First-principles data

With r²SCAN+rVV10, we obtain for the reaction Si-CH3 + NH3 → Si-NH2 + CH4 of one molecule with one Si-CH3 bond in methyl-terminated OSG (SiCOH) with Me/Si = 1.0 (Si22C22O33H66 cell) (at one 1.84 Å bond picked for a low product, with the attacked Si bonded to 3 O and 1 C, and the leaving C to 3 H and 1 Si at angles of 110°, 112° and 112° to the bond, in the product) (remark: the glass is a bond-switching model) a distance from the attacked Si to the molecule's N of 1.70 Å.